When the tetragonal CoNi2Cu(100) surface (space group No. 139) (3.5 Å film) is calculated with LDA, the electron work function is 5.04 eV.